First-principles data

Zn2Cr3AlSe8 [R-3m, #166] by MACE-MPA-0 (machine-learned potential) => mean atomic volume 21 Å^3/atom
ordered Na1.5Li0.5MnBr2Cl2 [Pm, #6] by DFT (PBEsol) => mean atomic volume 25 Å^3/atom
Ti2GaN [R3m, #160] by PET-OMat-S (machine-learned potential) => mean atomic volume 13 Å^3/atom
VCr5W2 [C2] by DFT (r2SCAN) => mean atomic volume 13 Å^3/atom